First-principles data

| crystal | case | functional | remark | principal ²⁹Si hyperfine value (smallest in size) [MHz] | principal ²⁹Si hyperfine value (middle in size) [MHz] | principal ²⁹Si hyperfine value (largest in size) [MHz] |
|---|---|---|---|---|---|---|
| diamond cubic elemental silicon | chromium interstitial (Cr(i)), charge +1, spin 5/2, about Td symmetry, nucleus: Si with 4 Si at 2.33 to 2.42 Å and 1 Cr at 2.47 Å, 2.47 Å from the atom with the most spin, mean of 4 alike | HSE06 | the isotropic part lacks core polarization | 7.44 | 7.44 | 9.52 |